Simulation summary

compound; space group; system; theory; remark; result
SrF₂(111) surface; -; reaction Sr* + F* + C2H6(g) → Sr(C2H5)* + HF(g) at a top Sr atom (originally bonded to 7 F), lateral cell area of 1.29 nm²; ωB97M-V//r2SCAN+rVV10; not checked against measurements; reaction energy of the ligand's uptake 3.25 eV
gaseous Cu(OtBu)⁺; -; doublet, cation of: (tert-butoxo)copper; ωB97X-D3(BJ); -; zero-point energy 3.377 eV
Rh; Fm-3m, cubic; 1/2[1-10](110) slip; RPBE on r2SCAN geometries; not checked against measurements; unstable stacking fault energy (relaxed only along the normal) 1004 mJ/m²
zincblende aluminium arsenide; -; bromine at the arsenic position, Δμ_i = 0 for all elements, relative to the elemental phases; rev-vdW-DF2 with HSE06 band edges; not checked against measurements; "formation energy with Fermi level in mid gap 1.28 eV; most stable charge with Fermi level in mid gap 2 e"